DFT results

When a dangling bond of Si3≡Si• type near the Si(001)/HfO2 interface (0.6 Å into the Si from interface 1, the upper (001) face of Si against HfO2, total charge 0, reaction: Si-H + H′2 → Si-H′ + HH′) is calculated with HISS + transition-state theory with a kT/h prefactor (remark: one path at one site in one model; an end point may not be fully relaxed; more than one step, with one saddle converged; the same calculation in HSE06 missed its lab check), the order of magnitude, log10(k/s⁻¹), of the forward rate with zero-point vibrational energy correction at 125 °C is -16.7, the order of magnitude, log10(k/s⁻¹), of the forward rate with zero-point vibrational energy correction at 400 °C is -4.4, the log10 of the backward rate constant in s⁻¹, including ZPE correction, at 125 °C is -15.9 and the log10 of the backward rate constant in s⁻¹, including ZPE correction, at 400 °C is -3.9.